{"formula": "tetragonal Mo-Be compound MoBe4", "sg": "I4/mmm", "xc": "RPA on RPBE's orbitals, for r2SCAN's lowest face", "surface energy γ (RPA) [J/m^2]": 2.27}
{"formula": "tetragonal calcium yttrium oxide (CaY2O2)", "sg": "I4/mmm", "xc": "RPA on RPBE's orbitals, for r2SCAN+rVV10's lowest face", "surface energy γ (RPA) [J/m^2]": 0.74}
{"formula": "ZrTiN2", "sg": "R-3m", "xc": "RPA on RPBE's orbitals, for r2SCAN's lowest face", "surface energy γ (RPA) [J/m^2]": 1.75}
{"formula": "orthorhombic Y-Au-Sn compound Y2AuSn", "sg": "Amm2", "xc": "RPA on RPBE's orbitals, for r2SCAN's lowest face", "surface energy γ (RPA) [J/m^2]": 1.06}
{"formula": "TiMoB", "sg": "Cmcm", "xc": "RPA on RPBE's orbitals, for r2SCAN+rVV10's lowest face", "surface energy γ (RPA) [J/m^2]": 2.94}
{"formula": "orthorhombic ordered Ge0.5Si0.5O2", "sg": "Cmmm", "xc": "RPA on RPBE's orbitals, for r2SCAN's lowest face", "surface energy γ (RPA) [J/m^2]": 1.47}
{"formula": "B2 YCd", "sg": "Pm-3m", "xc": "RPA on RPBE's orbitals, for r2SCAN's lowest face", "surface energy γ (RPA) [J/m^2]": 1.19}
{"formula": "cubic Li-Ni-Sn compound LiNi2Sn", "sg": "Fm-3m", "xc": "RPA on RPBE's orbitals, for r2SCAN's lowest face", "surface energy γ (RPA) [J/m^2]": 1.28}
{"formula": "YZrBi", "sg": "I4/mmm", "xc": "RPA on RPBE's orbitals, for PBEsol's lowest face", "surface energy γ (RPA) [J/m^2]": 0.98}
{"formula": "hexagonal Ta-Ni compound Ta4Ni3", "sg": "P6/mmm", "xc": "RPA on RPBE's orbitals, for r2SCAN's lowest face", "surface energy γ (RPA) [J/m^2]": 2.59}
{"formula": "Mo3N2", "sg": "R-3m", "xc": "RPA on RPBE's orbitals, for r2SCAN+rVV10's lowest face", "surface energy γ (RPA) [J/m^2]": 2.93}
{"formula": "rhombohedral hafnium tantalum carbide (HfTaC2)", "sg": "R-3m", "xc": "RPA on RPBE's orbitals, for r2SCAN's lowest face", "surface energy γ (RPA) [J/m^2]": 2.06}
{"formula": "rhombohedral strontium hafnium arsenide (SrHfAs2)", "sg": "R-3m", "xc": "RPA on RPBE's orbitals, for r2SCAN's lowest face", "surface energy γ (RPA) [J/m^2]": 0.69}
{"formula": "orthorhombic nickel monoboride", "sg": "Cmcm", "xc": "RPA on RPBE's orbitals, for r2SCAN+rVV10's lowest face", "surface energy γ (RPA) [J/m^2]": 1.81}
{"formula": "tetragonal Ti-Zn-Al compound TiZnAl2", "sg": "P4/mmm", "xc": "RPA on RPBE's orbitals, for r2SCAN's lowest face", "surface energy γ (RPA) [J/m^2]": 1.66}
{"formula": "orthorhombic Y-Cu-Al compound YCu4Al", "sg": "Cmmm", "xc": "RPA on RPBE's orbitals, for r2SCAN's lowest face", "surface energy γ (RPA) [J/m^2]": 1.64}
{"formula": "rock-salt hafnium nitride", "xc": "RPA on RPBE's orbitals, for r2SCAN+rVV10's lowest face", "surface energy γ (RPA) [J/m^2]": 1.94}
{"formula": "B3 magnesium sulfide", "xc": "RPA on RPBE's orbitals, for r2SCAN's lowest face", "surface energy γ (RPA) [J/m^2]": 0.72}
{"formula": "cubic scandium tin boride (Sc3SnB)", "sg": "Pm-3m", "xc": "RPA on RPBE's orbitals, for r2SCAN+rVV10's lowest face", "surface energy γ (RPA) [J/m^2]": 1.57}
{"formula": "tetragonal Zr-Nb-Pt compound Zr2Nb2Pt", "sg": "I4/mmm", "xc": "RPA on RPBE's orbitals, for r2SCAN+rVV10's lowest face", "surface energy γ (RPA) [J/m^2]": 2.11}
{"formula": "cubic nickel gallium germanide (NiGaGe)", "sg": "F-43m", "xc": "RPA on RPBE's orbitals, for r2SCAN's lowest face", "surface energy γ (RPA) [J/m^2]": 1.38}
{"formula": "rhombohedral hafnium niobium carbide (HfNb2C2)", "sg": "R-3m", "xc": "RPA on RPBE's orbitals, for r2SCAN+rVV10's lowest face", "surface energy γ (RPA) [J/m^2]": 2.46}
{"formula": "tetragonal Nb-Ir compound NbIr", "sg": "P4/mmm", "xc": "RPA on RPBE's orbitals, for r2SCAN+rVV10's lowest face", "surface energy γ (RPA) [J/m^2]": 2.64}
{"formula": "galena (lead sulfide)", "sg": "Fm-3m", "xc": "RPA on RPBE's orbitals, for r2SCAN's lowest face", "surface energy γ (RPA) [J/m^2]": 0.41}
{"formula": "hexagonal gallium phosphide", "xc": "RPA on RPBE's orbitals, for r2SCAN's lowest face", "surface energy γ (RPA) [J/m^2]": 0.93}